formula & space group & case & theory & remark & result \\
\hline
gaseous Zn(SiCl3)Cl & - & name: chloro(trichlorosilyl)zinc & binary-encounter-Bethe (BEB) theory on G0W0 levels//ωB97X-D3(BJ) & not checked against measurements & σ_ion (total, electron impact, 100 eV) 18.0 Å²; σ_ion (total, electron impact, 200 eV) 14.3 Å²; σ_ion (total, electron impact, 500 eV) 8.57 Å²; σ_ion (total, electron impact, 1000 eV) 5.28 Å² \\
stibnite antimony trisulfide & No. 62 & point defect Hf_Sb, Wyckoff position 4c, coordinated by 5 S at an average distance of 2.70 Å & DFT-HSE06 & spin-orbit coupling matters here, and is left out; less sure for a partly filled d or f shell; this method missed its lab check & E(+/−) - E_VBM 1.46 eV; E_CBM - E(+/−) 0.38 eV \\
bare Ir(111) substrate & - & ordered monolayer of the sulfonic acid C4H10O3S (R-SO3H → RSO3* + ½ H2, R = butyl), Γ = 4.49 molecules nm⁻², 2/cell & optB88-vdW on rev-vdW-DF2 geometries & not checked against measurements; noisy by about 0.05 eV & bare-surface work function Φ0 5.77 eV \\
hexagonal lanthanum oxide & No. 164 & point defect Ni_La, charge -1, spin 1, about C3v symmetry, nucleus: O with 5 La at 2.41 to 2.81 Å, 3.56 Å from the atom with the most spin, mean of 3 alike & DFT-HSE06 & - & ¹⁷O HFC principal value Aii (lowest in magnitude) -0.01 MHz; oxygen-17 hyperfine interaction tensor eigenvalue with the middle absolute value 0.02 MHz; ¹⁷O HFC principal value Aii (greatest in magnitude) -1.33 MHz; core-polarisation term of the isotropic ¹⁷O HFCC 0.21 MHz \\
CH3CHOH* → CH2CHOH* + H* on Pt(111) & - & - & rev-vdW-DF2 & not checked against measurements & energy change of the surface reaction, each species adsorbed on its own -0.17 eV \\
amorphous GaZnO_x (Ga/Zn = 1/1) & - & Zn atom (bonded to 4 O; 3.90 Å from the defect) (the lower in shift of 2 such) at an O vacancy (charge 0; the missing O was bonded to 1 Ga and 3 Zn; nearest metals Zn at 1.4 Å, Zn at 1.8 Å, Zn at 2.1 Å, Ga at 2.2 Å and Ga at 3.5 Å) & DFT-r2SCAN & not checked against measurements; a learned potential made the glass; with the core hole its sign may differ & initial-state zinc 1s core-electron binding energy minus its mean value in the film without defects -0.10 eV; Zn 1s BE shift (initial state only, same atom, defective minus pristine) 0.01 eV \\
gaseous BO2 & - & name: boron dioxide & binary-encounter-Bethe (BEB) theory on G0W0 levels//ωB97X-D3(BJ) & not checked against measurements & electron energy at the peak of the ionisation cross section 96 eV \\
C on O's site near the interface of amorphous Al2O3 on amorphous In3GaZn2O8 & - & 0.3 Å into the amorphous Al2O3 from interface 1 & DFT-r2SCAN & one site in one model; a metastable level in HSE06; the same calculation in HSE06 missed its lab check & (-1/-2) charge transition level above the VBM of amorphous In3GaZn2O8 0.99 eV \\
Ag adatom on Cu(110) & - & - & transition-state theory on r²SCAN+rVV10 & this method missed its lab check on barriers & jump rate per path along the easiest diffusion direction at 25 °C 3e+07 s⁻¹; jump rate per path along the easiest diffusion direction at 100 °C 2.7e+08 s⁻¹; jump rate per path along the easiest diffusion direction at 250 °C 3.3e+09 s⁻¹; jump rate per path along the easiest diffusion direction at 400 °C 1.3e+10 s⁻¹ \\
amorphous InGaO_x (In/Ga = 1/5) & - & Ga atom (neighbours O at 1.90, 1.94, 1.95, 2.17 and 2.33 Å; H at 1.58 Å; nearest metal Ga at 2.96 Å; 1.58 Å from the defect) at an O vacancy holding one H (charge -1; as H on metal; the missing O was bonded to 4 Ga; nearest metals Ga at 1.4 Å, Ga at 1.8 Å, Ga at 2.3 Å, Ga at 2.5 Å and Ga at 3.3 Å) & HSE06 ΔSCF on r²SCAN geometries & not checked against measurements; a learned potential made the glass; it may ionize in a larger cell; metals trap two of the electrons, and in HSE06 such forms are almost never as stable as charge +1; without the cell's charged background, about 0.2 eV higher per unit of positive charge & XPS chemical shift ΔEb of the Ga 2p level relative to its mean in the defect-free film -1.01 eV \\
solid OsOF5 & - & molecular crystal, space group Pna21, 4 formula units per primitive cell & rev-vdW-DF2 & this method missed its lab check on differences between like compounds; probably too high, as the crystal has no thermal expansion or disorder & solid-to-vapor entropy change at 1 bar and 298 K 169 J/(mol K) \\
monoclinic ZrO2 & P21/c & Ag on Zr's site, net spin 1 μB at charge +2 and 0 μB at charge +1, in a metastable form at charge +1 & DD-r²SCAN & the same atoms are lower as another defect; from an extrapolated curve; such values missed their lab check & Franck–Condon relaxation energy in charge state +2 after a vertical transition from charge state +1 1.11 eV; mean number of phonons emitted (Huang–Rhys factor) on relaxing in charge state +2 from the charge +1 geometry 27 \\